DFT-PBE run on TiSiO4 (F-43m) (remark: doubtful) finished: mean distance from the Ti site to its 4 nearest neighbours = 1.811 Å